Calculated properties

At the DFT-PBE level, PdNi(11-20) (space group R-3m) (5.3 Å film) (remark: doubtful: it includes the strain energy of another functional's geometry) shows a specific surface energy of 1.9 J/m2. At the DFT-PBEsol level, europium telluride(001) (space group Fm-3m) (6.4 Å film) shows a specific surface energy of 0.4 J/m2. At the DFT-r2SCAN level, NiPtGeSi(100) (space group Pmn2_1) (7.1 Å film) (remark: doubtful: it includes the strain energy of another functional's geometry) shows a specific surface energy of 1.6 J/m2. According to PET-MAD-S 1.6 (machine-learned potential), the (11-20) surface of TaVN2 (space group P-6m2) (5.7 Å film) has a specific surface energy of 3.3 J/m2. According to rigid-ion Morse (force field), rutile tin dioxide(100) (7.2 Å film) has a specific surface energy of 2.2 J/m2. According to DFT-r2SCAN, HfTiC(010) (space group Cmmm) (3.8 Å film) has a specific surface energy of 2.7 J/m2. According to PET-OMAD-S (machine-learned potential), V3GeN(110) (space group Cmcm) (11.5 Å film) has a specific surface energy of 2.3 J/m2. At the DFT-PBEsol level, zirconium diphosphide(010) (space group Pnma) (7.0 Å film) shows a specific surface energy of 1.7 J/m2. At the DFT-PBEsol level, AgCuAl(100) (space group Imm2) (9.1 Å film) shows a specific surface energy of 1.5 J/m2. At the r2SCAN+rVV10 level, KSbS2(001) (space group C2/c) (11.9 Å film) (remark: doubtful: it includes the strain energy of another functional's geometry) shows a specific surface energy of 0.2 J/m2. At the DFT-PBEsol level, the (110) surface of half-Heusler TiPtGe (space group F-43m) (6.3 Å film) shows a specific surface energy of 2.2 J/m2. At the PBE+D3(BJ) level, wurtzite lithium chloride(11-20) (5.9 Å film) (remark: doubtful: it includes the strain energy of another functional's geometry) shows a specific surface energy of 0.3 J/m2. At the DFT-PBEsol level, Ni2AsBi(11-20) (space group P-6m2) (3.8 Å film) shows a specific surface energy of 0.6 J/m2. According to DFT-PBEsol, NiAs-type chromium antimonide(11-20) (6.0 Å film) (remark: doubtful: it includes the strain energy of another functional's geometry) has a specific surface energy of 1.3 J/m2. According to DFT-PBEsol, the (010) surface of AuSe (space group C2/m) (7.5 Å film) has a specific surface energy of 0.9 J/m2. At the DFT-r2SCAN level, the (110) surface of AlCu (space group P4/mmm) (7.9 Å film) (remark: doubtful: it includes the strain energy of another functional's geometry) shows a specific surface energy of 1.4 J/m2. At the AM05 level, anatase hafnium oxide(110) (4.2 Å film) shows a specific surface energy of 1.9 J/m2. At the PET-OMat-S (machine-learned potential) level, pyrite-type platinum diantimonide(111) (space group Pa-3) (7.5 Å film) (remark: doubtful: the cell's symmetry or starting geometry may have kept it from a lower structure) shows a specific surface energy of 1.0 J/m2. According to DFT-PBEsol, the (100) surface of ε-Ag3Sn (space group Pmmn) (9.6 Å film) has a specific surface energy of 0.8 J/m2. According to DFT-r2SCAN, magnesium silicon nitride(11-20) (space group P3m1) (6.2 Å film) (remark: doubtful: it includes the strain energy of another functional's geometry) has a specific surface energy of 1.1 J/m2. At the DFT-PBEsol level, CoNiCu(100) (space group Imm2) (6.2 Å film) shows a specific surface energy of 2.5 J/m2. According to DFT-PBEsol, the (11-20) surface of CSi7 (space group P3m1) (9.1 Å film) has a specific surface energy of 0.8 J/m2. At the AM05 level, the (11-20) surface of AlH3 (space group R-3c) (9.0 Å film) (remark: doubtful: it includes the strain energy of another functional's geometry) shows a specific surface energy of 0.6 J/m2. According to DFT-r2SCAN, the (100) surface of Fe2Ni (space group C2/m) (12.3 Å film) (remark: doubtful: it includes the strain energy of another functional's geometry) has a specific surface energy of 2.2 J/m2. At the DFT-PBEsol level, ordered Sc0.5Al0.5N(101) (space group I4_1/amd) (7.7 Å film) shows a specific surface energy of 1.9 J/m2. At the DFT-PBEsol level, In3PAs2(11-20) (space group P3m1) (8.5 Å film) shows a specific surface energy of 0.6 J/m2. At the DFT-PBE level, D023 hafnium trialuminide(100) (6.0 Å film) shows a specific surface energy of 1.7 J/m2. According to DFT-PBE, orthorhombic strontium fluoride(010) (5.7 Å film) (remark: doubtful: it includes the strain energy of another functional's geometry) has a specific surface energy of 0.5 J/m2. Measurements on SrF2 (fluorite, Fm-3m) find a surface energy of 0.42 J/m² (controlled cleavage). According to EAM (force field), TiCu(100) (space group Pnma) (10.4 Å film) has a specific surface energy of 1.6 J/m2. At the DFT-PBE level, the (10-10) surface of wurtzite GaP (space group P63mc) (10.0 Å film) (remark: doubtful: it includes the strain energy of another functional's geometry) shows a specific surface energy of 0.7 J/m2. In the lab, GaP (F-43m) shows a surface energy of 1.5 J/m² (single crystal, (110) face, indentation bend fracture). At the PET-MAD-S 1.6+D3(BJ) (machine-learned potential) level, antifluorite lithium sulfide(111) (space group Fm-3m) (13.1 Å film) shows a specific surface energy of 0.6 J/m2. At the PBEsol+D3(BJ) level, silver bismuth sulfide(11-20) (space group R-3m) (6.2 Å film) (remark: doubtful: it includes the strain energy of another functional's geometry) shows a specific surface energy of 0.6 J/m2.